Computed values

RPBE on r2SCAN geometries gives solute Mn atoms in ScAl (Pm-3m, No. 221) (chemical-potential range limited by precipitation of the pure elements or by vacancies forming spontaneously, without other compounds as competing phases) (remark: the same calculation in r2SCAN missed its lab check; this route is in doubt) an equilibrium activation energy for diffusion by the Sc vacancy mechanism, relative to its most stable site (Sc-rich limit) of 3.39 eV, an activation energy for Al-vacancy-mediated diffusion at equilibrium under Sc-rich conditions, referenced to the most stable site of 2.82 eV, an activation energy for Sc-vacancy-mediated diffusion at equilibrium under Al-rich conditions, referenced to the most stable site of 1.50 eV and an equilibrium activation energy for diffusion by the Al vacancy mechanism, relative to its most stable site (Al-rich limit) of 4.40 eV.